Simulation summary

compound; method; remark; result
Ir(CH2CHCH) adsorbed on Si-terminated IrSi(011) (axes b < a < c); rev-vdW-DF2; this method missed its lab check; formation energy (reference species: Ir(s), CH₄(g), H₂(g)) 3.23 eV
gas-phase dissociation MoO2Cl2(NMe3) → MoOCl2(NMe3) + O; PBE0-D3(BJ)//ωB97X-D3(BJ); "not checked against measurements; a ground state's spin is unsure"; bond dissociation energy D_0 5.36 eV